Simulation summary

When Ti-site Cr (CrTi) in orthorhombic titanium disilicide (TiSi<sub>2</sub>) (Cmcm) is calculated with r2SCAN (remark: not checked against measurements), the defect formation energy of dissolved Cr, chemical potentials fixed by bulk Cr and bulk Ti is 2.12 eV.
We ran PBEsol on r2SCAN geometries on amorphous SiOCN with 11% H and one added Y atom (charge +3, Fermi level at the gap centre, ⟨lowest-energy site⟩ averaged over the simulation cells) (remark: not checked against measurements; the glass is a bond-switching model; the glass settled further in some cells) and found that its formation energy in the Y-rich limit (bulk Y reference) is 1.36 eV and its solution energy (atomic Y reference) is -3.26 eV.
We ran optB86b-vdW on r2SCAN geometries on N-site Os (OsN) in hexagonal niobium mononitride (NbN) (P-6m2) (rich limits from the elemental reference phases or the onset of spontaneous vacancy formation, neglecting secondary compound phases) (remark: not checked against measurements; may not be converged with the cell's size) and found that its dissolution energy of Os from bulk Os (Nb-rich) is 8.23 eV and its dissolution energy of Os from bulk Os (N-rich) is 10.90 eV.
When Ni-site Au (AuNi) in cubic trinickel silicide (Ni<sub>3</sub>Si) (Pm-3m) (rich limits from the elemental reference phases or the onset of spontaneous vacancy formation, neglecting secondary compound phases) is calculated with optB86b-vdW on r2SCAN geometries (remark: not checked against measurements), the dissolution energy of Au from bulk Au (Ni-rich) is 1.35 eV and the dissolution energy of Au from bulk Au (Si-rich) is 0.75 eV.
When the V_C–B complex in hexagonal AlTa<sub>2</sub>C (P6<sub>3</sub>/mmc) (B neighboring 6 Ta, incl. C vacancy formation, μ_B from B<sub>2</sub>H<sub>6</sub> with H<sub>2</sub> as product, μ_C from pure C) is calculated with PBEsol on rescaled r2SCAN geometries (remark: not checked against measurements), the heat of solution without zero-point correction is 0.27 eV and the E<sub>sol</sub> incl. r2SCAN ZPE is -0.03 eV.
When Si-site Cr (CrSi) in cubic nickel disilicide (NiSi<sub>2</sub>) (Fm-3m) (rich limits from the elemental reference phases or the onset of spontaneous vacancy formation, neglecting secondary compound phases) is calculated with optB86b-vdW on r2SCAN geometries (remark: not checked against measurements), the dissolution energy of Cr from bulk Cr (Ni-rich) is 0.00 eV and the dissolution energy of Cr from bulk Cr (Si-rich) is 0.49 eV.
When Be on W's site in W2C (P-31m) is calculated with r2SCAN (remark: not checked against measurements), the defect formation energy of dissolved Be, chemical potentials fixed by bulk Be and bulk W is 0.71 eV.
When an interstitial Ti atom (Ti<sub>i</sub>) in orthorhombic iridium monosilicide (IrSi) (Pnma) is calculated with PBEsol on r2SCAN geometries (remark: not checked against measurements; it pushes an atom of Ir off its site), the Ti defect formation energy (reference: elemental bulk Ti) is 1.30 eV.
We ran r2SCAN on an Ag-for-N substitution in VN (P6̄m2) (rich limits set by the pure elements or spontaneous vacancies, ignoring other compounds) (remark: not checked against measurements) and found that its dissolution energy of Ag from bulk Ag (V-rich) is 9.45 eV and its dissolution energy of Ag from bulk Ag (N-rich) is 12.16 eV.
We ran optB86b-vdW on r2SCAN geometries on N-site Bi (BiN) in cubic zirconium mononitride (ZrN) (Fm-3m) (remark: not checked against measurements) and found that its solution energy of Bi relative to bulk Bi and N<sub>2</sub> is 11.29 eV.
We ran PBEsol on rescaled r2SCAN geometries on I trapped at a vacancy of Al in TiAlN2 (I41/amd) (I next to 6 N and 1 Ti, one Ti atom moved from its own site to a site of Al, including the vacancy's formation, I taken from I2 gas, removed Al referred to the pure element) (remark: not checked against measurements) and found that its heat of solution without zero-point correction is 10.42 eV and its E<sub>sol</sub> incl. r2SCAN ZPE is 10.45 eV.
We ran optB86b-vdW on r2SCAN geometries on Ti on Al's site in RhAl (Pm-3m) (remark: not checked against measurements) and found that its defect formation energy of dissolved Ti, chemical potentials fixed by bulk Ti and bulk Al is 0.43 eV.